DFT results

According to rev-vdW-DF2//r2SCAN+rVV10, the etch step (*CH2)(*O)2SiF + HCl(g) → (*CH2)(*O)SiClF + *OH (HCl breaking the Si-O back bond; CH2 in place of one of the site's O neighbours) on (101)-oriented α-cristobalite SiO2 with 4.9 single surface silanol groups per square nanometer (1.63 nm² cell) (remark: r2SCAN+rVV10 missed its lab check on barriers) has an activation barrier (from the adsorbed state) of 1.40 eV, a transition-state energy (relative to the separated reactants) of 1.07 eV and a reverse barrier of 0.26 eV.
According to HSE06-D3(BJ)//r2SCAN+rVV10 with a ωB97M-V cluster correction, the etch step (*Ge)2SiCl2 + Cl(g) → (*Ge)SiCl3 + *Ge• (Cl• breaking the Si-Ge back bond, from the Si side; once the site has reacted with 1 Cl2; Ge in place of two of the site's Si neighbours) on Si(100) 2×1 with both atoms of every dimer bearing one Cl (1.18 nm² cell) (remark: r2SCAN+rVV10 missed its lab check on barriers; includes the strain of a crowded layer; semilocal DFT tends to lower or remove radicals' barriers; the path was followed in a higher electronic state; the saddle may be that of another motion) has an activation barrier (from the adsorbed state) of 0.05 eV and a reverse barrier of 2.57 eV.
At the HSE06-D3(BJ)//r2SCAN+rVV10 level, the reaction N-H* + HfCp2Me2 → N-Hf(C5H5)2Me* + CH4 (HfCp2Me2 = bis(cyclopentadienyl)dimethylhafnium) on NH2/NH-terminated amorphous Si3N4 (4.3 NH2/nm², 4.3 NH/nm²) (1.16 nm² cell) (remark: r2SCAN+rVV10 missed its lab check on barriers; its edge-sharing tetrahedra may be unusually reactive; one patch of a glass that a learned potential made; the slab has a lower form) shows an activation barrier (from the adsorbed state) of 0.91 eV and a transition-state energy (relative to the separated reactants) of -0.07 eV.
According to r2SCAN+rVV10, the reaction Mo(C6H6)* + H2 → MoH(C6H6)* + H* (with that H on an atom that held the fragment) on amorphous Al2O3 (OH density 7.2 nm⁻²) bearing the surface product of Mo(C6H6)2 → Mo(C6H6)* + C6H6 (1.11 nm² cell) (remark: not checked against measurements; a lower path may exist; one patch of a glass that a learned potential made; the precursor's own reaction is doubtful; the saddle may be that of another motion; the slab has a lower form) has an activation barrier (from the adsorbed state) of 2.16 eV and a transition-state energy (relative to the separated reactants) of 1.76 eV.
According to r2SCAN+rVV10, the reaction CH3(g) + H* → CH4(g) (abstraction by a radical) at a surface Si atom on H-covered 3C-SiC(001)-2×1 (1.52 nm² cell) (remark: this method missed its lab check on barriers) has an activation barrier (from the adsorbed state) of 0.18 eV, a transition-state energy (relative to the separated reactants) of 0.04 eV, a reverse barrier (from the adsorbed products) of 1.08 eV and an overall barrier (largest rise from any state to a later one, desorption included) of 0.18 eV.
At the rev-vdW-DF2//r2SCAN+rVV10 level, the reaction Hf(NMe2)4 → Hf(NMe2)3* + NMe2* (dissociative adsorption) on bare a-HfO2 (1.19 nm² cell) (remark: r2SCAN+rVV10 missed its lab check on barriers; a higher saddle may lie on the way; one patch of a glass that a learned potential made; the saddle covers only a later part of the step; the saddle may be that of another motion) shows an activation barrier (from the start of the path) of 0.87 eV, a transition-state energy (relative to the separated reactants) of -2.56 eV and a reverse barrier of 0.08 eV.
According to optB88-vdW//r2SCAN+rVV10, the reaction Mo(PhEt)2 → C16H19Mo* + H* (by C-H scission, on the surface's metal atoms; Mo(PhEt)2 = bis(ethylbenzene)molybdenum) at a full inhibitor layer of bis(dimethylamino)dimethylsilane (bound by SiMe2(NMe2)2 → SiC4H12N* + C2H6N*; 1.1 per nm²), less one molecule per cell, on clean (100) surface of TiN (1.78 nm² cell) (remark: not checked against measurements; from a constrained structure, not a true saddle) has an activation barrier (from the adsorbed state) of 1.00 eV.
According to HSE06-D3(BJ)//r2SCAN+rVV10, the reaction Si2H6(g) → Si2H5* + H* (dissociative adsorption) at the two atoms of one dimer (bare Ge and bare Ge) on Ge(001)-(2×1) with all other surface sites capped by Cl (2.56 nm² cell) (remark: r2SCAN+rVV10 missed its lab check on barriers) has an activation barrier (from the adsorbed state) of 0.81 eV, a transition-state energy (relative to the separated reactants) of -0.29 eV, a reverse barrier of 1.65 eV and an overall barrier (largest rise from any state to a later one) of 0.81 eV.
According to r2SCAN+rVV10, the etch step (*Ge)2(*SiF)GeF + F(g) → (*Ge)(*SiF)GeF2 + *Ge• (F• breaking the Ge-Ge back bond) on Si0.5Ge0.5(100)-(2×1) slab with every dimer atom bonded to a single F (1.22 nm² cell) (remark: this method missed its lab check on barriers; no saddle was found; one random arrangement of the alloy; semilocal DFT tends to lower or remove radicals' barriers) has an activation barrier (from the start of the path) of 0.00 eV.
At the RPBE//r2SCAN+rVV10 level, the reaction AcOH → C2H3O2* + H* (by C-H scission; AcOH = acetic acid) on W(110) (clean surface) (1.13 nm² cell) (remark: r2SCAN+rVV10 missed its lab check on barriers; the adsorbed molecule has a nearly broken bond) shows an activation barrier (from the adsorbed state) of 0.98 eV.